According to B3LYP-D4/C-PCM with 12 explicit outer waters, aqueous [ReO3(C2H4O2)(OH)] (trigonal bipyramidal, singlet, ligand bound by 1 carboxyl O, protonated at carboxyl O; ligand, in any protonation state: acetate) has an avg. d(Re–O_carboxyl) of 2.423 Å, an average Re–O(oxo) bond length of 1.720 Å, an average Re–OH bond length of 1.844 Å, a nHB donated to outer-shell waters of 2 and a count of accepted hydrogen bonds from outer-sphere water of 5.